Simulation summary

compound, space group, method, calculated band gap [eV], measured
Cs2MoO2S2, P21/c, DFT-HSE06, 3.34, -
orthorhombic LaPdGaAl2, Imm2, DFT-r2SCAN, 0.00, -
BiGa2Al(BO3)4, C2, GW (G₀W₀@r2SCAN), 6.38, -
hexagonal SnTaTe2, P63/mmc, DFT-HSE06, 0.00, -
cubic CuZr2Se4, Fd-3m, DFT-HSE06, 0.00, -
C8H9CuN5O3S, P-1, r2SCAN+rVV10, 1.18, -
monoclinic C13H12N4O4, P21, DFT-HSE06, 2.95, -
orthorhombic PdIn5, Pmma, DFT-r2SCAN, 0.00, -
triclinic SrIrF6, P-1, DFT-HSE06, 2.14, -
Y6Ge2TeSe3, C2/m, DFT-HSE06, 0.00, -
PbCl2-type CaF2, -, GW (G₀W₀@r2SCAN), 12.19, CaF2 (Fm-3m): band gap = 12.2 eV
rhombohedral K4MnF6, R-3c, DFT-HSE06, 4.94, -